Formula & Space group & System & Functional & Result \\
\hline
SmIrIn & #189 & (11$\bar{2}$1)-oriented surface & BEEF-vdW, on RPBE's structures & BEEF-vdW carbon adsorption energy E$_{ads}$ 2.44 eV \\
TaPt$_{3}$ & #59 & (010)-oriented surface, slab: large & BEEF-vdW, on RPBE's structures & BEEF-vdW carbon adsorption energy E$_{ads}$ 2.49 eV; BEEF-vdW oxygen adsorption energy E$_{ads}$ -0.81 eV; E$_{ads}$(C) − E$_{ads}$(O) (BEEF-vdW) 3.31 eV \\